Computed values

Within HSE06, orthorhombic Ca1 Fe1 O1 Se1 (Pnma) is found to have a free path beyond which half of the heat is carried at 300 K by the Boltzmann equation in HSE06 of 55.7 nm and a share of the heat-carrying phonons' scattering that is by four-phonon collisions at 300 K by the Boltzmann equation in HSE06 of 8.0 %.
Within r2SCAN+rVV10, a (111)-oriented monoclinic Cd1 Cu2 Se2 Sn1 Te2 surface (C2) (remark: may be polar) is found to have a surface energy of 0.50 J/m2.